crystal & system & method & remark & electron affinity E$_{vac}$ − E$_C$ (bulk E$_C$, avg. of both faces) [eV] \\
\hline
vacuum-separated HfO$_2$ (111) slab containing 2 cation layers and constructed from the monoclinic structure (space group P21/c) & 4 O per face in a 49 Å² surface unit cell, each replaced with 2 F & HSE06 on r2SCAN+rVV10 geometries & not checked against measurements; it may have no barrier to the lower form; only metastable; the k-mesh can miss a band edge & 5.38 \\
freestanding (111)-oriented cubic Fm-3m ZrO$_2$ thin film with a thickness of 4 cation layers & bare slab, symmetry preserved & HSE06 on r2SCAN+rVV10 geometries & not checked against measurements; keeps its phase only while its symmetry is held; the k-mesh can miss a band edge & 2.83 \\
a free-standing (001) film of 6 cation layers cut from tetragonal (P42/nmc) Hf0.5Zr0.5O2 & indexed on a 3.6 × 3.6 × 5.2 Å cell, Hf and Zr in alternate planes, at +3% biaxial strain, bare, held to its symmetry & r2SCAN+rVV10 & not checked against measurements; keeps its phase only while its symmetry is held; the k-mesh can miss a band edge & 3.62 \\